Calculated properties

r²SCAN+rVV10 predicts that lithium actinium chloride (LiAcCl4) [I4_1/a] has an Ac 6d orbital occupancy per atom of 1.5, an Ac 5f orbital occupancy per atom of 0.4, a DOS-weighted average of E − E_VBM over occupied Ac 5f states of -1.20 eV, a Cl 3p orbital occupancy per atom of 5.5 and a DOS-weighted average of E − E_VBM over occupied Cl 3p states of -1.19 eV.